Simulation summary

## β-Ba2TiO4(10-1) grown on cubic Si(110)
r2SCAN+rVV10 with HSE06 band edges results
valence offset (film less substrate): -3.53 eV
conduction offset (film less substrate): 1.11 eV

## ZrN on GaAs(110)
r²SCAN results
interface energy: 1.46 J/m²

## NbSb/HfO2
r²SCAN results
remark: a learned potential made the glass
work function of the parted electrode: 4.401 eV
unrelaxed work of separation: 0.542 J/m²

## Al0.4375Ga0.5625Sb/AlAs0.0625Sb0.9375 heterojunction on a (001) GaSb substrate
HSE06+SOC results
electron barrier from the first layer into the second: 0.087 eV
hole barrier from the first layer into the second: 0.295 eV
computed first layer's gap: 1.120 eV
computed second layer's gap: 1.502 eV

## Sb(0001) deposited on SrMoO4(001)
r2SCAN+rVV10 results
remark: this method failed a lab check: a work of adhesion's change between two substrates
work of separation: 0.30 J/m²
work of adhesion (at most twice the metal's surface energy): 0.30 J/m²
contact angle: 91 degrees

## VO(OH)2 bilayer
r2SCAN+rVV10 results
work of separation: 0.903 J/m²
shear stiffness: 174.3 GPa/nm
gap between the layers' outermost nuclei: 0.455 Å

## Ni(001) on YTaO4(010) (M′-fergusonite structure)
r2SCAN+rVV10 results
spacing: 1.91 Å

## ZrSSe/HfS2 heterobilayer
HSE06 with r2SCAN's spin-orbit shift results
computed lower sheet's gap: 2.007 eV
computed upper sheet's gap: 1.376 eV